DFT results

Crystal & Method & Remark & E$_{th}$ (thermochemical, 0 K) [eV] \\
\hline
electron-impact ion-pair formation from gas-phase Mo(NH$_3$) giving NH$_3$⁺ + Mo⁻ & B2GP-PLYP-D3(BJ)//ωB97X-D3(BJ) & not checked against measurements; a ground state's spin is unsure & 9.74 \\